| Crystal | Symmetry | Case | Theory | Remark | Result |
|---|---|---|---|---|---|
| reaction FeF₂(CO)(g) + e⁻ → FeF₂⁻(g) + CO(g) | - | - | r2SCAN-D4//ωB97X-D3(BJ) | not checked against measurements | thermochemical threshold energy at 0 K -0.91 eV |
| XeF2 adsorbed on a free monolayer of MoS2, with one top S in 16 missing | - | coverage 0.72 per nm², intact | RPBE-D3//r2SCAN+rVV10 | not checked against measurements; at best metastable, as a reacted form is lower in r2SCAN+rVV10 | adsorption energy (negative if bound) -0.30 eV |
| GaMe3 adsorbed on aminated monoclinic HfO2(001), with 3.8 bridging NH2 and 3.8 bridging OH per nm² | - | coverage 0.95 per nm², intact | r2SCAN+rVV10 | the surface is metastable, as it has a lower form | shortest bond from adsorbate Ga to surface O 2.10 Å; largest change in Ga-C bond length on adsorption 0.042 Å |
| gas-phase reaction Si(CH3)3(NHSi(CH3)3) + Si(OH)(OSiH3)3 → Si(OH)(CH3)3 + Si(CH3)3(NHSi(OSiH3)3) | - | second reactant: a molecular model of a lone silanol; surface modeled: silica | ωB97X-D3(BJ) | - | Si-O distance (new bond in the first product) 1.66 Å; Si-O Mayer bond order (new bond in the first product) 1.19; Hirshfeld charge on the Si in the first product 0.44 e; Si-N distance (new bond in the second product) 1.69 Å; Si-N Mayer bond order (new bond in the second product) 1.25; Hirshfeld charge on the Si at the reaction site in the second product 0.58 e |
| gaseous ZrF4(PH3) | - | name: tetrafluoro(phosphine)zirconium | ωB97X-D3(BJ) | - | Zr-F distance (center to ligand) 1.918 Å; Zr-P distance 2.897 Å; smallest F-Zr-F angle 102 degrees; largest F-Zr-F angle 116 degrees; smallest F-Zr-P angle 78 degrees; largest F-Zr-P angle 180 degrees |
| In-doped wurtzite AlN with In on 16.7% of cation sites | - | (0001) layer biaxially strained by -3%, one Al₄₀In₈N₄₈ quasirandom cell, no configurational averaging | r2SCAN+rVV10 | - | mean Bader charge of Al 2.50 e; mean Bader charge of In 1.55 e; mean Bader charge of N -2.34 e |
| fluorine substituting for oxygen in amorphous indium gallium zinc oxide (In:Ga:Zn = 2:1:1) | - | O site, d(O–Ga) = 1.83, 1.84 Å and d(O–Zn) = 2.03 Å in the pristine structure, EF = E_CBM, chemical potentials from ½F₂ and ½O₂ | HISS | a learned potential made the glass; not checked against measurements; one site in one model | formation energy (charge +1) -0.57 eV |
| Li5Sn2 | R-3m | r2SCAN structure | PBEsol + Boltzmann transport with a constant mean free path | not checked against measurements | transverse orbital magnetoresistance Δρ/ρ (averaged over three axes, with field times mean free path at 100 T nm) 0.74 %; transverse orbital magnetoresistance Δρ/ρ (averaged over three axes, with field times mean free path at 1000 T nm) 22 %; longitudinal orbital magnetoresistance Δρ/ρ (averaged over three axes, with field times mean free path at 100 T nm) 0.43 %; longitudinal orbital magnetoresistance Δρ/ρ (averaged over three axes, with field times mean free path at 1000 T nm) 15 % |
| polar orthorhombic (Pca21) Hf0.5Zr0.5O2 with Sc on 6.25% of the cation sites and compensating vacancies on 1.56% of the O sites | - | (001) film at -3% biaxial strain, one quasi-random Hf15Zr15Sc2O63 cell, uniform polarization reversal through the tetragonal structure | LDA | the same calculation in r2SCAN+rVV10 missed its lab check; real films switch at far lower fields | intrinsic coercive field from the path's steepest slope (forward) 10.3 MV/cm; intrinsic coercive field from the path's steepest slope (backward) 10.1 MV/cm |
| sulfur interstitial embedded in the layer of an unsupported 1T-PtS₂ monolayer | - | - | HSE | the same atoms are lower as another defect; may be a broken-symmetry spin state; such sites, shapes and spins missed their lab check | net spin moment (charge +1) 1 μB |
| amorphous In-Ga-Zn oxide (In:Ga:Zn = 3:1:2) | - | In atom (bonded to 5 O at 2.08 to 2.23 Å) (the lower in coupling of 2 such), defect-free, quenched sample 1 | LAK on r2SCAN geometries | such values missed their lab check, which had only other elements; a learned potential made the glass | quadrupole coupling C_Q of ¹¹⁵In -129 MHz |
| gaseous MoCpMe(CO)3⁺ | - | doublet, cation of: tricarbonyl(cyclopentadienyl)(methyl)molybdenum | ωB97X-D3(BJ) | - | zero-point energy 4.027 eV |
| CaTiO₃ with the perovskite structure | - | (111) film at +2% biaxial strain, space group Pc, pseudocubic axes a ≤ b ≤ c | GGA-PBEsol | the same calculation in r2SCAN+rVV10 missed its lab check; the cell is polar, so this may be a frozen ferroelectric's response; r2SCAN+rVV10 missed a lab check of how strain shifts anatase's soft mode | soft-mode frequency along a 75 cm-1; soft-mode frequency along b 75 cm-1; soft-mode frequency along c 118 cm-1; soft-mode share of the ionic permittivity along a 0.34; soft-mode share of the ionic permittivity along b 0.34; soft-mode share of the ionic permittivity along c 0.25 |
| vacant O site in amorphous In–Ga–Zn oxide (In:Ga:Zn = 5:1:3) | - | sample-averaged, EF = CBM, ½O₂ reference | HSE06 (relaxed in HSE06) | a learned potential made the glass; not checked against measurements | lowest formation energy plus long-range migration barrier (charge +2) 2.91 eV |
| surface step MoOF₄* + H* → MoOF₃* + HF* on the (110) face of molybdenum | - | - | harmonic transition-state theory on optB88-vdW//rev-vdW-DF2 | the same calculation in rev-vdW-DF2 missed its lab check on barriers; the saddle is only one stage's, and another may be higher; DFT didn't follow the whole path | log10 of the forward rate constant in s⁻¹ (200 °C, per site at unit coverages) -2.8; log10 of the forward rate constant in s⁻¹ (300 °C, per site at unit coverages) -0.1; log10 of the forward rate constant in s⁻¹ (400 °C, per site at unit coverages) 1.9; log10 of the backward rate constant in s⁻¹ (300 °C, per site at unit coverages) 8.3 |
| GaEt3 adsorbed on bare wurtzite ZnO(10-10) | - | coverage 0.75 per nm², intact | r2SCAN+rVV10 | not checked against measurements | adsorption energy (negative if bound) -2.19 eV |